Computed values

Q: What does RPBE//rev-vdW-DF2 give for the surface reaction HCO_ads → CO_ads + H_ads on single-crystal Ir(100) (remark: the saddle is mainly another motion than the bond's breaking)?
A: The reaction barrier measured from the adsorbed reactant is 0.41 eV.

Q: What does RPBE//rev-vdW-DF2 give for Ni(C<sub>2</sub>H<sub>4</sub>)Cl* dissociation to NiCl* + C<sub>2</sub>H<sub>4</sub>* on Ni<sub>2</sub>Al<sub>3</sub>(10-11)-Al (remark: a bond is so stretched that an adsorbate may be little more than its pieces; the barrier may be too low, as DFT didn't follow the whole path)?
A: The reaction barrier measured from the adsorbed reactant is 0.72 eV.

Q: What does RPBE//rev-vdW-DF2 give for CH<sub>3</sub>CH(a) → CH<sub>2</sub>CH(a) + H(a) on HfN(100)-Hf/N?
A: The reaction barrier measured from the adsorbed reactant is 0.71 eV.

Task: estimate the r2SCAN+rVV10//rev-vdW-DF2 result for the reaction Mo((CH3)3CN)2(HN(CH3)2)(NH)* → Mo((CH3)3CN)2(NH)* + HN(CH3)2* on Mo/N-terminated β-Mo2N(001) (remark: the same calculation in rev-vdW-DF2 missed its lab check).
Answer: reaction barrier measured from the adsorbed reactant 0.36 eV

Q: What does r2SCAN+rVV10//rev-vdW-DF2 give for the reaction HCOOH* → HCO* + OH* on Mo(321) precovered with 5.4 I per nm² (1.11 nm² cell) (remark: the same calculation in rev-vdW-DF2 missed its lab check on clean surfaces' barriers; the layer rearranges into a higher form than its reference, and a lower one may exist)?
A: The reaction barrier measured from the adsorbed reactant is 0.39 eV, the reverse E<sub>a</sub> relative to isolated adsorbed products is 1.98 eV and the TS energy shift, covered minus clean surface, gas-referenced is 1.39 eV.

Q: What does RPBE//rev-vdW-DF2 give for the reaction Rh(cyclo[CCH2CH2CHCHCH2CH2CH])(Cp)* → Rh(Cp)* + cyclo[CCH2CH2CHCHCH2CH2CH]* on Rh(100) (remark: an adsorbate's ring lies on the surface, and has nearly left its metal; the barrier may be too low, as DFT didn't follow the whole path; the barrier may be far too high, as the path may not begin at the reactant's lowest pose)?
A: The reaction barrier measured from the adsorbed reactant is 0.98 eV.

Task: estimate the RPBE//rev-vdW-DF2 result for the reaction SiH3CH3* → CH3* + SiH3* on Si-terminated C54-TiSi2(111) precovered with 17.6 Ti per nm² (1.36 nm² cell) (remark: the program warned about an electronic state; an adsorbed state may be short-lived; it may split as it lands; the barrier may be far too high, as the path may not begin at the reactant's lowest pose; the path may rise further; only an estimate, as no saddle converged; further bonds break past the saddle).
Answer: reaction barrier measured from the adsorbed reactant 1.45 eV

Task: estimate the RPBE//rev-vdW-DF2 result for the reaction HCOOH* → HCO* + OH* on Ru(0001) precovered with 1.3 chd per nm² (1.59 nm² cell, chd: 1,3-cyclohexadiene) (remark: the search may have missed a lower arrangement of the layer).
Answer: reaction barrier measured from the adsorbed reactant 0.50 eV

Q: What does RPBE//rev-vdW-DF2 give for the reaction Sc(Me-amd)3* → Sc(CH3NC(CH3)NCH2)(Me-amd)2* + H* on Al/Sc-terminated Al3Sc(111) precovered with 15.3 Al per nm² (2.03 nm² cell, Me-amd: N,N'-dimethylacetamidinate) (remark: the surface itself rearranges; the layer rearranges into a higher form than its reference, and a lower one may exist)?
A: The reaction barrier measured from the adsorbed reactant is 1.88 eV and the transition-state energy referenced to the vapor-phase reactant is 1.58 eV.

Q: What does RPBE//rev-vdW-DF2 give for the reaction SiCl4* → SiCl3* + Cl* on Ni-terminated δ-Ni2Si(100) (axes b < a < c) precovered with 2.9 PF3 per nm² (1.05 nm² cell) (remark: the layer rearranges into a higher form than its reference, and a lower one may exist; the saddle is mainly another motion than the bond's breaking; the reactant is unbound in this method, so this means little)?
A: The reaction barrier measured from the adsorbed reactant is 0.87 eV.

Q: What does RPBE//rev-vdW-DF2 give for the reaction SiBrCl2* → SiBrCl* + Cl* on Si-terminated ZrSi2(021) (axes c < a < b) (remark: the barrier may be too low, as DFT didn't follow the whole path)?
A: The reaction barrier measured from the adsorbed reactant is 0.42 eV.

Q: What does optB88-vdW//rev-vdW-DF2 give for surface decomposition of CH<sub>2</sub>CH(CH<sub>2</sub>)NH* to CH<sub>2</sub>CH(CH<sub>2</sub>)N* + H* on the Al termination of NiAl(100) (remark: the same calculation in rev-vdW-DF2 missed its lab check)?
A: The reaction barrier measured from the adsorbed reactant is 1.71 eV.

Task: estimate the r2SCAN+rVV10//rev-vdW-DF2 result for the surface reaction AlF<sub>3</sub>_ads → AlF<sub>2</sub>_ads + F_ads on single-crystal Pt(111) (remark: the same calculation in rev-vdW-DF2 missed its lab check).
Answer: reaction barrier measured from the adsorbed reactant 1.25 eV and transition-state energy referenced to the vapor-phase reactant -0.12 eV

Task: estimate the RPBE//rev-vdW-DF2 result for the reaction Ru(tmm)(CO)2* → Ru(tmm)(CO)* + CO* on Al/Ru-terminated RuAl(110) (tmm: trimethylenemethane).
Answer: reaction barrier measured from the adsorbed reactant 0.23 eV

Task: estimate the optB88-vdW//rev-vdW-DF2 result for CH<sub>3</sub>CHCCHCCHCH(a) → CH<sub>3</sub>CCCHCCHCH(a) + H(a) on CoSi<sub>2</sub>(110)-Co/Si (remark: the same calculation in rev-vdW-DF2 missed its lab check).
Answer: reaction barrier measured from the adsorbed reactant 1.25 eV

Task: estimate the r2SCAN+rVV10//rev-vdW-DF2 result for the reaction HCl* → Cl* + H* on Si-terminated Mo<sub>3</sub>Si(110) precovered with 8.9 C per nm² (simulation cell of 1.35 nm² in the surface plane) (remark: the same calculation in rev-vdW-DF2 missed its lab check on clean surfaces' barriers; the surface itself rearranges; may include a further rebuilding of the surface).
Answer: reaction barrier measured from the adsorbed reactant 0.21 eV and reverse E<sub>a</sub> relative to isolated adsorbed products 2.04 eV

Task: estimate the r2SCAN+rVV10//rev-vdW-DF2 result for the reaction Al(iPr-amd)I* → Al(iPr-amd)* + I* on Al/Cu-terminated θ-CuAl2(101) (iPr-amd: N,N'-diisopropylacetamidinate) (remark: the same calculation in rev-vdW-DF2 missed its lab check; the top lies below the separated reactants or products).
Answer: reaction barrier measured from the adsorbed reactant 0.05 eV

Q: What does rev-vdW-DF2 give for the reaction SiH3Cl* → SiH2Cl* + H* on Ni/Si-terminated NiSi(111) precovered with 1.9 (Cp) per nm² (1.54 nm² cell) (remark: this method missed its lab check on clean surfaces' barriers; an adsorbed state may be short-lived; the surface itself rearranges)?
A: The reaction barrier measured from the adsorbed reactant is 0.26 eV.

Task: estimate the RPBE//rev-vdW-DF2 result for the reaction SiH3Cl* → SiH2Cl* + H* on Si-terminated IrSi(011) (axes b < a < c) precovered with 4.4 PF3 per nm² (simulation cell of 1.57 nm² in the surface plane) (remark: the reactant is unbound in this method, so this means little).
Answer: reaction barrier measured from the adsorbed reactant 0.72 eV

Q: What does rev-vdW-DF2 give for the reaction Ti(CH3CH(CH3)O)4* → Ti(CH3CH(CH3)O)3(CH3C(CH3)O)* + H* on Si/Ti-terminated Ti5Si3(0001) (remark: this method missed its lab check; the program warned about an electronic state)?
A: The reaction barrier measured from the adsorbed reactant is 0.57 eV and the transition-state energy referenced to the vapor-phase reactant is -3.16 eV.